DFT results

crystal & system & functional & remark & minimum separation d_min between lanthanum and fluorine atoms [angstrom] & average bond vector change in regions remote from the dopants [angstrom] \\
\hline
isolated slab with 6 metal-atom layers built from bulk P42/nmc HfO2 in the (101) orientation & indexed on a 3.6 × 3.6 × 5.2 Å cell, bare, doped with 1 La for Hf and 1 F for O per 45 Å² cell, dopants in the second cation layer & r²SCAN+rVV10 & not checked against measurements; the doped film is only metastable & 3.18 & 0.02 \\